Simulation summary

According to rev-vdW-DF2, Co(CO)4 adsorbed on Al/Co-terminated CoAl(110) precovered with 4.4 CO per nm² (0.91 nm² cell) (remark: an adsorbed state may be short-lived; it may split as it lands) has a longest C–O bond in the adsorbed species of 1.24 Å.